Relaxed structures from a DFT study of these cases:
- MoO2Cl2 adsorbed on a full inhibitor layer of acetylacetone (enol) (bound by Hacac + OH* → C5H7O2* + H2O; 2.8 per nm²) on wurtzite CoO(0001) with 5.7 bridging OH per nm² (a model of cobalt's native oxide)
- the reaction O-H* + MoO2Cl2 → O-MoO2Cl* + HCl at a full inhibitor layer of acetylacetone (enol) (bound by Hacac + OH* → C5H7O2* + H2O; 2.8 per nm²) on wurtzite CoO(0001) with 5.7 bridging OH per nm² (a model of cobalt's native oxide)
- the reaction MoO2Cl2 → MoO2Cl* + Cl* at a full inhibitor layer of acetylacetone (enol) (bound by Hacac + OH* → C5H7O2* + H2O; 2.8 per nm²) on wurtzite CoO(0001) with 5.7 bridging OH per nm² (a model of cobalt's native oxide)
- MoO2Cl2 adsorbed on a full inhibitor layer of acetylacetone (enol) (bound by Hacac + OH* → C5H7O2* + H2O; 2.8 per nm²), less one molecule per cell, on wurtzite CoO(0001) with 5.7 bridging OH per nm² (a model of cobalt's native oxide)
- the reaction MoO2Cl2 → MoO2Cl* + Cl* at a full inhibitor layer of acetylacetone (enol) (bound by Hacac + OH* → C5H7O2* + H2O; 2.8 per nm²), less one molecule per cell, on wurtzite CoO(0001) with 5.7 bridging OH per nm² (a model of cobalt's native oxide)
- the reaction O-H* + MoO2Cl2 → O-MoO2Cl* + HCl at a full inhibitor layer of acetylacetone (enol) (bound by Hacac + OH* → C5H7O2* + H2O; 2.8 per nm²), less one molecule per cell, on wurtzite CoO(0001) with 5.7 bridging OH per nm² (a model of cobalt's native oxide)
- the reaction [C5H7O2]* + MoO2Cl2 → Cl* + [C5H7O2]MoO2Cl* at a full inhibitor layer of acetylacetone (enol) (bound by Hacac + OH* → C5H7O2* + H2O; 2.8 per nm²), less one molecule per cell, on wurtzite CoO(0001) with 5.7 bridging OH per nm² (a model of cobalt's native oxide)

They can include metastable forms and reference structures, such as a clean host or a free molecule. Learned potentials proposed many of the starting structures, and made any amorphous part.

A slab (C15Cl2Co48H34MoO61), relaxed in r2SCAN+rVV10 with the first 40 atoms held:
161
Lattice="12.7368 0 0 -6.3684 11.0304 0 0 0 25" pbc="T T F"
H 1.754 0.906 6.001
H 8.122 0.905 6.001
H 0.161 3.662 6
H 6.529 3.664 6.001
H -1.429 6.42 6.001
H 4.937 6.42 6.001
H -3.023 9.176 6.001
H 3.343 9.177 6.001
O 1.616 0.841 6.953
O 7.983 0.842 6.953
O 4.662 0.851 7.036
O 11.029 0.853 7.035
O 0.023 3.599 6.952
O 3.07 3.609 7.035
O 6.391 3.6 6.953
O 9.437 3.61 7.036
O -1.568 6.356 6.953
O 1.477 6.366 7.035
O 4.799 6.357 6.953
O 7.845 6.368 7.035
O -3.161 9.113 6.953
O -0.115 9.124 7.035
O 3.206 9.114 6.953
O 6.253 9.125 7.036
Co -0.131 1.685 7.573
Co 6.237 1.686 7.574
Co -1.722 4.443 7.574
Co 4.645 4.444 7.574
Co -3.314 7.199 7.574
Co 3.053 7.201 7.574
Co -4.906 9.958 7.574
Co 1.461 9.959 7.574
Co 3.227 1.888 7.74
Co 9.595 1.89 7.74
Co 1.635 4.645 7.739
Co 8.002 4.647 7.74
Co 0.044 7.403 7.741
Co 6.411 7.405 7.739
Co -1.549 10.16 7.74
Co 4.818 10.162 7.739
O -0.074 1.811 9.529
O 6.392 1.84 9.53
O 4.711 4.54 9.526
O 3.155 7.353 9.522
O -4.818 10.132 9.515
O 1.546 10.107 9.519
O -1.651 4.595 9.553
O -3.221 7.36 9.551
O 3.206 1.843 9.676
O 9.515 1.87 9.701
O 1.53 4.578 9.691
O 7.917 4.601 9.701
O -0.016 7.305 9.679
O 6.33 7.331 9.674
O -1.65 10.112 9.678
O 4.71 10.122 9.661
Co 1.546 0.945 10.151
Co -0.092 3.632 10.235
Co 6.292 3.658 10.244
Co 4.705 6.371 10.178
Co -3.27 9.194 10.228
Co -0.024 9.179 10.242
Co 3.109 9.181 10.235
Co 6.322 9.216 10.224
Co 4.819 0.94 10.283
Co 7.935 0.878 10.273
Co 3.14 3.683 10.348
Co -1.648 6.418 10.253
Co 1.606 6.436 10.329
Co 7.94 6.454 10.324
Co 11.091 0.921 10.358
Co 9.521 3.705 10.391
O 1.69 0.952 12.083
O 4.801 6.21 12.101
O 3.169 9.137 12.147
O 8.028 0.728 12.212
O 4.899 0.974 12.246
O -0.058 3.468 12.184
O 6.284 3.605 12.196
O -1.601 6.447 12.219
O -3.264 9.233 12.2
O -0.089 9.151 12.164
O 6.308 9.2 12.154
O 11.057 0.848 12.294
O 3.059 3.656 12.303
O 1.691 6.459 12.285
O 7.908 6.518 12.312
O 9.487 3.802 12.353
Co -4.867 10.161 12.723
Co 0.015 1.648 12.814
Co 6.534 1.802 12.827
Co 1.448 4.588 12.833
Co 3.339 7.33 12.771
Co -3.178 7.392 12.803
Co 6.213 7.367 12.772
Co -1.612 10.154 12.796
Co 3.247 1.801 12.877
Co -1.527 4.594 12.894
Co 7.826 4.649 12.86
Co 9.512 1.803 13.039
Co 4.722 4.492 13.032
Co 0.022 7.333 12.986
Co 1.565 9.941 12.971
Co 4.718 10.019 13.119
O -0.002 5.39 14.074
O 4.772 8.074 14.066
O 7.881 2.278 14.298
O 6.483 5.095 14.367
O 0.951 8.571 14.431
O 10.707 2.677 14.472
O 3.062 10.512 14.46
Cl 0.344 0.04 14.577
O 3.708 4.698 14.725
O -1.925 10.226 14.686
O 3.497 1.588 14.815
O -2.745 7.768 14.768
H -2.32 8.686 14.771
H 0.045 5.242 15.022
H 4.783 7.837 15
H 3.038 2.291 15.295
H -3.469 7.924 15.396
C 6.41 5.608 15.538
C 7.927 2.54 15.561
H 8.538 5.836 15.584
H 5.809 2.727 15.712
C 10.399 2.973 15.671
C 1.024 8.726 15.705
C 2.993 10.278 15.72
C 3.951 5.277 15.831
H -0.497 7.245 15.97
H 10.971 0.6 16.15
Mo -2.771 10.97 16.15
C 9.103 2.904 16.217
H -0.255 3.113 16.159
C 5.21 5.74 16.246
H 1.979 5.956 16.169
C 7.668 6.109 16.181
C 6.655 2.39 16.317
H 7.611 7.198 16.297
C 1.973 9.535 16.33
H 6.487 1.327 16.525
O -3.819 9.653 16.513
C -1.217 3.421 16.569
C 0.031 7.997 16.553
C 4.092 10.787 16.602
H -1.246 4.513 16.666
C 2.767 5.451 16.735
H 4.842 9.998 16.73
H -0.699 8.723 16.926
H 2.393 4.463 17.021
H 7.783 5.697 17.185
H 5.274 6.185 17.231
Cl 2.231 1.604 17.34
H 6.666 2.913 17.271
H 9.015 3.12 17.273
O -1.52 10.965 17.306
H 0.508 7.547 17.425
H 1.96 9.532 17.413
H 10.084 0.018 17.59
H -1.322 3.013 17.575
H 2.997 6.024 17.632

A slab (C15Cl2Co48H34MoO61), relaxed in r2SCAN+rVV10 with the first 40 atoms held:
161
Lattice="12.7368 0 0 -6.3684 11.0304 0 0 0 25" pbc="T T F"
H 1.754 0.906 6
H 8.122 0.905 6.001
H 0.161 3.662 6
H 6.529 3.664 6.001
H -1.429 6.42 6.001
H 4.937 6.42 6
H -3.023 9.176 6.001
H 3.343 9.177 6.001
O 1.616 0.841 6.953
O 7.983 0.842 6.953
O 4.662 0.851 7.036
O 11.029 0.853 7.035
O 0.023 3.599 6.952
O 3.07 3.609 7.035
O 6.391 3.6 6.953
O 9.437 3.61 7.036
O -1.568 6.356 6.953
O 1.477 6.366 7.035
O 4.799 6.357 6.953
O 7.845 6.368 7.035
O -3.161 9.113 6.953
O -0.115 9.124 7.035
O 3.206 9.114 6.953
O 6.253 9.125 7.036
Co -0.131 1.685 7.573
Co 6.237 1.686 7.574
Co -1.722 4.443 7.574
Co 4.645 4.444 7.574
Co -3.314 7.199 7.574
Co 3.053 7.201 7.574
Co -4.906 9.958 7.574
Co 1.461 9.959 7.574
Co 3.227 1.888 7.74
Co 9.595 1.89 7.74
Co 1.635 4.645 7.739
Co 8.002 4.647 7.74
Co 0.044 7.403 7.741
Co 6.411 7.405 7.739
Co -1.549 10.16 7.74
Co 4.818 10.162 7.739
O -0.065 1.807 9.542
O 6.378 1.838 9.53
O -1.666 4.603 9.543
O 4.71 4.558 9.518
O 3.165 7.349 9.509
O -4.796 10.119 9.531
O 1.549 10.106 9.513
O -3.195 7.347 9.554
O 3.166 1.809 9.687
O 9.518 1.851 9.697
O 1.516 4.568 9.675
O 7.878 4.629 9.685
O -0.033 7.283 9.684
O 6.339 7.375 9.68
O -1.593 10.108 9.68
O 4.739 10.145 9.676
Co 1.52 0.914 10.233
Co -0.112 3.641 10.226
Co 6.277 3.659 10.239
Co 4.723 6.391 10.174
Co -3.223 9.189 10.204
Co 3.124 9.181 10.188
Co 4.804 0.937 10.282
Co 7.925 0.875 10.261
Co 3.134 3.677 10.291
Co 9.488 3.711 10.316
Co -1.646 6.395 10.315
Co 1.611 6.428 10.298
Co 7.944 6.48 10.321
Co 0.01 9.148 10.265
Co 6.343 9.24 10.282
Co 11.102 0.942 10.389
O 4.839 6.247 12.085
O 3.163 9.099 12.091
O 8.001 0.726 12.201
O 1.594 0.898 12.192
O -0.1 3.541 12.158
O 6.275 3.587 12.187
O 3.082 3.66 12.24
O 1.744 6.408 12.234
O 0.004 9.063 12.19
O -3.131 9.232 12.166
O 6.317 9.282 12.233
O 4.853 0.956 12.252
O 9.404 3.801 12.252
O -1.596 6.384 12.297
O 7.926 6.573 12.303
O 11.029 0.915 12.357
Co 3.218 1.836 12.813
Co 6.493 1.787 12.834
Co 1.466 4.565 12.817
Co 7.79 4.694 12.808
Co 3.339 7.315 12.809
Co -3.133 7.408 12.817
Co 6.228 7.406 12.811
Co -4.759 10.078 12.786
Co -1.5 10.116 12.796
Co -0.043 1.756 12.877
Co 9.423 1.885 13.013
Co -1.617 4.52 13.029
Co 4.722 4.526 12.993
Co 0.082 7.24 12.996
Co 1.597 9.945 12.988
Co 4.644 10.06 12.973
O 0.077 5.359 14.07
O 4.775 8.074 14.078
O 7.805 2.212 14.346
O 6.435 5.161 14.291
O 1.327 8.317 14.369
O 3.123 10.514 14.39
O 10.469 3.088 14.468
O 3.661 4.707 14.654
O 0.269 1.538 14.809
O 3.105 1.633 14.754
O -3.067 7.903 14.828
O -4.67 10.06 14.768
H -3.761 8.603 14.945
H 0.176 5.32 15.023
H 4.738 7.852 15.014
H -2.263 8.448 14.992
Cl -1.123 10.221 15.035
Mo 1.735 0.727 15.419
C 6.387 5.461 15.542
C 7.838 2.372 15.622
H 8.52 5.636 15.617
C 1.425 8.449 15.64
C 3.224 10.179 15.628
C 10.203 3.185 15.718
H 5.708 2.352 15.789
C 3.971 4.918 15.864
H 11.071 0.661 15.968
H -0.361 7.33 15.968
C 7.647 5.952 16.185
H 7.637 7.046 16.19
C 8.993 2.784 16.298
H -0.506 3.413 16.295
C 5.229 5.371 16.31
C 2.347 9.298 16.264
H 5.227 10.046 16.293
C 6.589 2.092 16.38
H 1.945 4.541 16.417
H -1.486 4.891 16.417
C 4.382 10.741 16.391
C 0.555 7.583 16.501
H 6.518 1.015 16.561
C -1.482 3.808 16.585
H 1.087 6.657 16.742
C 2.926 4.601 16.89
O 1.766 0.757 17.157
H 7.733 5.619 17.218
H 6.559 2.602 17.34
H 3.153 3.62 17.322
H 2.418 9.227 17.342
H 8.911 2.884 17.372
H 5.33 5.564 17.37
H 0.306 8.08 17.437
H 4.164 10.845 17.453
H -1.66 3.63 17.644
H 2.921 5.316 17.714
H 2.927 1.113 18.081
Cl 3.976 1.486 18.857

A slab (C15ClCo48H33MoO61), relaxed in r2SCAN+rVV10 with the first 40 atoms held:
159
Lattice="12.7368 0 0 -6.3684 11.0304 0 0 0 25" pbc="T T F"
H 1.754 0.906 6.001
H 8.122 0.905 6.001
H 0.161 3.662 6
H 6.529 3.664 6.001
H -1.429 6.42 6.001
H 4.937 6.42 6.001
H -3.023 9.176 6.001
H 3.343 9.177 6.001
O 1.616 0.841 6.953
O 7.983 0.842 6.953
O 4.662 0.851 7.036
O 11.029 0.853 7.035
O 0.023 3.599 6.952
O 3.07 3.609 7.035
O 6.391 3.6 6.953
O 9.437 3.61 7.036
O -1.568 6.356 6.953
O 1.477 6.366 7.035
O 4.799 6.357 6.953
O 7.845 6.368 7.035
O -3.161 9.113 6.953
O -0.115 9.124 7.035
O 3.206 9.114 6.953
O 6.253 9.125 7.036
Co -0.131 1.685 7.573
Co 6.237 1.686 7.574
Co -1.722 4.443 7.574
Co 4.645 4.444 7.574
Co -3.314 7.199 7.574
Co 3.053 7.201 7.574
Co -4.906 9.958 7.574
Co 1.461 9.959 7.574
Co 3.227 1.888 7.74
Co 9.595 1.89 7.74
Co 1.635 4.645 7.739
Co 8.002 4.647 7.74
Co 0.044 7.403 7.741
Co 6.411 7.405 7.739
Co -1.549 10.16 7.74
Co 4.818 10.162 7.739
O -0.057 1.81 9.539
O 6.376 1.836 9.533
O -1.669 4.606 9.543
O 4.704 4.559 9.518
O 3.16 7.352 9.509
O -4.795 10.118 9.531
O 1.547 10.11 9.515
O -3.198 7.349 9.554
O 3.171 1.807 9.686
O 9.519 1.85 9.697
O 1.517 4.57 9.673
O 7.875 4.626 9.684
O -0.035 7.285 9.684
O 6.334 7.372 9.678
O -1.593 10.105 9.68
O 4.742 10.143 9.675
Co 1.526 0.913 10.236
Co -0.112 3.644 10.222
Co 6.272 3.659 10.235
Co 4.717 6.393 10.173
Co -3.224 9.189 10.21
Co 3.124 9.184 10.183
Co 4.804 0.931 10.29
Co 7.926 0.878 10.264
Co 3.131 3.673 10.292
Co 9.487 3.711 10.315
Co -1.649 6.399 10.316
Co 1.607 6.428 10.301
Co 7.94 6.479 10.317
Co 0.01 9.149 10.27
Co 6.347 9.237 10.284
Co 11.109 0.944 10.38
O 4.823 6.253 12.084
O 3.164 9.105 12.089
O 8.004 0.733 12.209
O 1.601 0.896 12.191
O -0.114 3.544 12.154
O 6.26 3.593 12.185
O 3.069 3.652 12.239
O 1.733 6.406 12.237
O 0.01 9.063 12.196
O -3.133 9.233 12.172
O 6.325 9.27 12.233
O 4.852 0.942 12.261
O 11.04 0.916 12.345
O 9.397 3.799 12.251
O -1.607 6.394 12.299
O 7.915 6.565 12.297
Co 3.219 1.83 12.837
Co 6.486 1.79 12.82
Co 1.453 4.561 12.815
Co 7.78 4.689 12.806
Co 3.326 7.319 12.81
Co -3.153 7.408 12.82
Co 6.222 7.395 12.822
Co -4.76 10.081 12.804
Co -1.5 10.104 12.811
Co -0.033 1.759 12.878
Co 9.435 1.877 13.012
Co -1.629 4.525 13.019
Co 4.701 4.529 12.983
Co 0.075 7.242 13.003
Co 1.603 9.95 12.987
Co 4.654 10.061 12.951
O 0.06 5.361 14.068
O 4.766 8.08 14.079
O 7.781 2.251 14.336
O 6.407 5.203 14.283
O 1.372 8.33 14.368
O 3.134 10.563 14.377
O 10.443 3.086 14.477
O 3.639 4.686 14.651
O 0.297 1.6 14.801
O 3.158 1.636 14.774
O -3.139 7.892 14.831
O -4.686 10.068 14.78
H -3.811 8.619 14.937
H 0.137 5.298 15.022
H 4.724 7.887 15.02
H -2.32 8.409 15.011
Cl -1.121 10.135 15.058
Mo 1.748 0.75 15.425
C 7.824 2.35 15.616
C 6.367 5.416 15.551
H 8.499 5.586 15.646
C 1.525 8.431 15.635
C 3.27 10.217 15.606
C 10.184 3.163 15.728
H 5.694 2.241 15.784
H 11.127 0.698 15.913
C 3.968 4.797 15.868
H -0.265 7.374 16.088
C 7.62 5.909 16.203
H 7.616 7.003 16.186
C 8.975 2.75 16.304
H -0.525 3.347 16.312
C 5.224 5.24 16.328
C 2.43 9.303 16.25
H 5.279 10.087 16.254
C 6.584 2.001 16.369
H 1.949 4.388 16.434
H -1.474 4.847 16.432
C 4.437 10.785 16.35
H 6.564 0.917 16.52
H 1.23 6.512 16.491
C 0.739 7.49 16.497
C -1.493 3.764 16.601
C 2.944 4.364 16.877
O 1.752 0.795 17.132
H 3.144 3.32 17.144
H 7.697 5.591 17.242
H 6.544 2.493 17.34
H 2.543 9.209 17.323
H 8.896 2.817 17.38
H 5.338 5.365 17.397
H 4.23 10.902 17.414
H 0.677 7.836 17.526
H -1.68 3.589 17.659
H 2.978 4.956 17.792

A slab (C15Co48H34O59), relaxed in r2SCAN+rVV10 with the first 40 atoms held:
156
Lattice="12.7368 0 0 -6.3684 11.0304 0 0 0 25" pbc="T T F"
H 1.754 0.906 6.001
H 8.122 0.905 6.001
H 0.161 3.662 6
H 6.529 3.664 6.001
H -1.429 6.42 6.001
H 4.937 6.42 6.001
H -3.023 9.176 6.001
H 3.343 9.177 6.001
O 1.616 0.841 6.953
O 7.983 0.842 6.953
O 4.662 0.851 7.036
O 11.029 0.853 7.035
O 0.023 3.599 6.952
O 3.07 3.609 7.035
O 6.391 3.6 6.953
O 9.437 3.61 7.036
O -1.568 6.356 6.953
O 1.477 6.366 7.035
O 4.799 6.357 6.953
O 7.845 6.368 7.035
O -3.161 9.113 6.953
O -0.115 9.124 7.035
O 3.206 9.114 6.953
O 6.253 9.125 7.036
Co -0.131 1.685 7.573
Co 6.237 1.686 7.574
Co -1.722 4.443 7.574
Co 4.645 4.444 7.574
Co -3.314 7.199 7.574
Co 3.053 7.201 7.574
Co -4.906 9.958 7.574
Co 1.461 9.959 7.574
Co 3.227 1.888 7.74
Co 9.595 1.89 7.74
Co 1.635 4.645 7.739
Co 8.002 4.647 7.74
Co 0.044 7.403 7.741
Co 6.411 7.405 7.739
Co -1.549 10.16 7.74
Co 4.818 10.162 7.739
O 6.377 1.799 9.545
O -0.076 1.912 9.504
O 4.741 4.545 9.517
O -1.692 4.637 9.516
O 3.125 7.298 9.545
O -3.248 7.386 9.519
O 1.572 10.104 9.516
O -4.853 10.169 9.504
O 3.228 1.788 9.684
O 9.525 1.884 9.705
O 1.611 4.592 9.701
O 7.924 4.638 9.707
O 0.059 7.285 9.684
O 6.331 7.394 9.699
O -1.586 10.083 9.676
O 4.747 10.154 9.688
Co 1.508 0.984 10.127
Co -3.273 9.235 10.137
Co 6.317 3.641 10.201
Co -0.087 3.749 10.168
Co 4.722 6.377 10.169
Co -1.639 6.475 10.163
Co 3.138 9.148 10.167
Co 4.823 0.885 10.349
Co 7.954 0.871 10.263
Co 11.137 0.985 10.344
Co 3.19 3.64 10.333
Co 7.94 6.496 10.347
Co 0.025 9.144 10.282
Co 6.353 9.259 10.333
Co 9.526 3.727 10.387
Co 1.608 6.402 10.486
O 1.435 1.071 12.042
O 6.352 3.544 12.15
O -0.16 3.833 12.086
O 4.835 6.185 12.092
O -1.661 6.59 12.074
O 3.223 9.042 12.087
O -3.341 9.328 12.062
O 8.095 0.725 12.21
O 0.024 9.111 12.198
O 4.867 0.819 12.346
O 11.152 0.985 12.304
O 3.205 3.523 12.285
O 7.913 6.581 12.348
O 6.38 9.316 12.313
O 9.494 3.783 12.361
O 1.638 6.342 12.499
Co 6.513 1.72 12.767
Co -0.048 2.04 12.841
Co 7.853 4.667 12.8
Co 3.336 7.237 12.816
Co 6.193 7.419 12.778
Co -3.191 7.54 12.752
Co -1.614 9.955 12.814
Co 4.685 10.128 12.836
Co -4.798 10.348 12.826
Co 3.143 1.671 12.858
Co 1.545 4.41 12.942
Co -1.642 4.835 12.852
Co 1.665 9.923 12.927
Co 4.806 4.433 12.974
Co 9.523 1.846 13.06
Co -0.067 7.321 13.206
O 4.76 7.942 14.12
O -1.919 8.373 14.14
O 2.719 0.203 14.237
O 7.704 2.144 14.322
O 1.076 2.906 14.283
O 3.306 10.541 14.317
O 6.642 4.969 14.37
O -0.634 5.669 14.392
O 1.163 8.708 14.495
O 10.438 2.526 14.715
O 3.936 4.577 14.749
H 2.195 0.707 14.872
H 0.484 3.359 14.897
H -1.248 6.124 14.981
H 4.814 7.5 14.975
H -2.258 8.745 14.96
H 8.196 6.955 15.298
C 6.612 5.558 15.499
C 3.458 10.225 15.543
C 7.629 2.273 15.589
H 11.537 0.464 15.695
H 5.545 2.673 15.692
C 1.454 8.76 15.739
C 10.049 2.777 15.895
C 4.181 5.149 15.851
H 5.99 1.005 16.02
H 8.677 5.397 15.965
C 7.894 6.16 15.992
H 5.461 9.786 16.037
C 6.282 2.045 16.2
H 2.117 5.497 16.207
H 0.43 6.956 16.219
C 4.757 10.612 16.187
C 5.435 5.658 16.253
C 2.517 9.492 16.279
C 8.736 2.609 16.375
H -1.162 4.168 16.374
C 0.574 7.951 16.646
H -0.413 8.422 16.679
C -1.626 3.288 16.831
C 3.009 5.257 16.787
H -0.839 2.535 16.937
H 7.81 6.571 16.996
H 2.837 4.277 17.242
H 5.494 6.137 17.221
H 6.264 2.245 17.269
H 2.693 9.39 17.342
H 4.65 10.784 17.258
H 8.566 2.769 17.431
H 3.162 5.992 17.577
H 0.967 7.878 17.658
H -2.014 3.542 17.816

A slab (C15Cl2Co48H34MoO61), relaxed in r2SCAN+rVV10 with the first 40 atoms held:
161
Lattice="12.7368 0 0 -6.3684 11.0304 0 0 0 25" pbc="T T F"
H 1.754 0.906 6
H 8.122 0.905 6.001
H 0.161 3.662 6
H 6.529 3.664 6.001
H -1.429 6.42 6.001
H 4.937 6.42 6
H -3.023 9.176 6.001
H 3.343 9.177 6.001
O 1.616 0.841 6.953
O 7.983 0.842 6.953
O 4.662 0.851 7.036
O 11.029 0.853 7.035
O 0.023 3.599 6.952
O 3.07 3.609 7.035
O 6.391 3.6 6.953
O 9.437 3.61 7.036
O -1.568 6.356 6.953
O 1.477 6.366 7.035
O 4.799 6.357 6.953
O 7.845 6.368 7.035
O -3.161 9.113 6.953
O -0.115 9.124 7.035
O 3.206 9.114 6.953
O 6.253 9.125 7.036
Co -0.131 1.685 7.573
Co 6.237 1.686 7.574
Co -1.722 4.443 7.574
Co 4.645 4.444 7.574
Co -3.314 7.199 7.574
Co 3.053 7.201 7.574
Co -4.906 9.958 7.574
Co 1.461 9.959 7.574
Co 3.227 1.888 7.74
Co 9.595 1.89 7.74
Co 1.635 4.645 7.739
Co 8.002 4.647 7.74
Co 0.044 7.403 7.741
Co 6.411 7.405 7.739
Co -1.549 10.16 7.74
Co 4.818 10.162 7.739
O 6.357 1.804 9.529
O -0.047 1.896 9.53
O 4.794 4.519 9.51
O -1.638 4.597 9.54
O 3.156 7.287 9.527
O -3.245 7.36 9.519
O 1.536 10.07 9.52
O -4.884 10.182 9.536
O 3.154 1.737 9.687
O 9.478 1.894 9.689
O 1.57 4.621 9.69
O 7.961 4.636 9.708
O 0.01 7.333 9.677
O 6.337 7.376 9.703
O -1.615 10.077 9.663
O 4.748 10.098 9.678
Co -3.29 9.219 10.119
Co 7.914 0.848 10.232
Co 11.102 0.957 10.205
Co 3.174 3.627 10.183
Co 6.374 3.619 10.221
Co -1.64 6.449 10.184
Co 4.736 6.355 10.168
Co 3.112 9.133 10.152
Co 4.799 0.881 10.321
Co 1.476 0.955 10.296
Co -0.061 3.713 10.261
Co 9.55 3.73 10.404
Co 1.581 6.464 10.415
Co 7.947 6.485 10.369
Co -0.028 9.17 10.359
Co 6.349 9.222 10.37
O -3.353 9.253 12.033
O 11.047 0.908 12.147
O 3.162 3.518 12.114
O 4.81 6.084 12.087
O -1.631 6.513 12.096
O 3.19 9.005 12.069
O 8.031 0.684 12.158
O 6.52 3.505 12.167
O 0.024 3.757 12.226
O 4.895 0.829 12.266
O 1.378 1.093 12.286
O -0.071 9.175 12.271
O 9.586 3.807 12.388
O 1.582 6.5 12.386
O 7.898 6.559 12.363
O 6.364 9.248 12.369
Co -3.179 7.492 12.739
Co 4.66 10.096 12.735
Co 4.845 4.292 12.753
Co 1.708 4.6 12.763
Co 3.341 7.213 12.809
Co -4.784 10.273 12.842
Co 3.187 1.708 12.892
Co 6.526 1.667 12.904
Co 9.483 1.841 12.905
Co -0.243 1.969 12.865
Co 7.913 4.666 12.892
Co -1.515 4.793 12.906
Co 6.163 7.332 12.861
Co 1.64 9.897 12.936
Co -1.715 10.035 12.971
Co -0.102 7.391 13.246
O -1.911 8.24 14.139
O -3.328 10.932 14.086
O 4.722 7.628 14.219
O 10.976 2.355 14.333
O 3.426 10.392 14.299
O 8.05 1.979 14.378
O -0.443 5.648 14.425
O 1.166 8.72 14.532
Cl 4.653 2.802 14.591
O 6.897 5.062 14.584
O 1.991 4.697 14.752
H 4.669 6.867 14.817
H 1.084 5.109 14.893
H 2.924 0.284 14.965
H -2.165 8.55 15.013
H -0.981 5.984 15.15
H -3.649 6.63 15.229
H 9.313 4.888 15.398
C 3.618 10.027 15.506
C 8.274 1.934 15.639
C 10.754 2.456 15.598
H 5.515 11.022 15.554
C 7.307 5.557 15.679
C 8.793 5.753 15.82
C 1.53 8.711 15.764
H 5.537 9.297 15.948
H 6.531 0.794 16.051
O 2.167 2.261 16.121
H -0.469 3.809 16.134
O 4.283 5.388 16.082
C 4.984 10.232 16.087
C 9.518 2.23 16.214
H 0.011 2.141 16.285
C 2.639 9.385 16.275
Mo 2.746 3.845 16.377
C 7.135 1.571 16.526
C -0.824 2.825 16.451
H 0.998 6.797 16.531
H -0.335 7.952 16.459
H 6.478 2.435 16.66
C 0.728 7.845 16.687
C 6.491 5.968 16.752
C 5.109 5.873 16.939
H 9.11 5.902 16.852
H 4.945 10.461 17.152
H 9.531 2.253 17.296
H 2.856 9.236 17.325
O 1.646 4.578 17.429
H 7.471 1.237 17.505
H -1.066 2.858 17.51
H 7.027 6.409 17.584
H 0.909 8.084 17.733
Cl 4.317 3.143 18.02
H 4.562 7.543 18.124
C 4.546 6.452 18.208
H 3.519 6.128 18.358
H 5.147 6.176 19.074
